Simulation summary

Crystal  Space group  System  Theory  Remark  Result
ferroelectric Pca2_1 ZrO₂(001) film sandwiched between W(110) electrodes under short-circuit conditions  -  8 cation planes thick, bcc W strained to fit the film, abrupt single-domain model, polarization counted from cubic fluorite, with 1/2 O added for each outermost cation at its top interface, polarized away from the top interface, at the interface that the polarization points away from  r2SCAN+rVV10  not checked against measurements  number of contacts from film O to electrode W, normalized by interface area 26.3 per nm²; length of the shortest contact between oxygen in the film and tungsten in the electrode 1.97 angstrom; average O(film)–W(electrode) bond length 2.14 angstrom; number of contacts from film Zr to electrode W, normalized by interface area 23.8 per nm²; length of the shortest contact between zirconium in the film and tungsten in the electrode 3.03 angstrom; average Zr(film)–W(electrode) bond length 3.53 angstrom
splitting of surface-bound CH₃CH(CH₃)OH into surface-bound CH₃C(CH₃)OH and H on the molybdenum (110) surface already carrying 2.3 ethylcyclopentadienyl ligands per square nanometer  -  1.75 nm² cell  rev-vdW-DF2  this method missed its lab check on clean surfaces' barriers; the clean surface's cell may differ in width  ΔΔE_TS (covered − clean, each vs. gas phase) 0.79 eV
amorphous In-Ga-Zn oxide (In:Ga:Zn = 1:3:6)  -  O atom (bonded to 2 Ga and 1 Zn; 3.02 Å from the defect) at an O vacancy holding one H (charge +1; as H on metal; the missing O was bonded to 4 Zn; nearest metals Zn at 2.0 Å, Zn at 2.0 Å, Zn at 2.9 Å, Zn at 2.9 Å and Zn at 3.3 Å)  DFT-r2SCAN  such values missed their lab check; a learned potential made the glass; the sign means little, as η is near 1  ¹⁷O quadrupole coupling C_Q (eQV_zz/h) 5.11 MHz; quadrupolar asymmetry parameter ηQ 0.97
monoclinic HfO2  P21/c  Lu on Hf's site next to Y on Hf's site, charge -1, spin 1/2, about C1 symmetry, nucleus: Hf with 7 O at 2.05 to 2.21 Å, 2.1 Å from the atom with the most spin  DFT-HSE06  this charge is never the stable one; the isotropic part lacks core polarization  ¹⁷⁷Hf HFC principal value Aii (lowest in magnitude) -19.8 MHz; intermediate-magnitude principal value of the ¹⁷⁷Hf hyperfine tensor -21.0 MHz; ¹⁷⁷Hf A-tensor eigenvalue of largest magnitude -22.9 MHz